* LiAg<sub>3</sub>I<sub>4</sub> in C2/m: DFT (PBE) average I-site bond length (6 nearest neighbors) 3.073 angstrom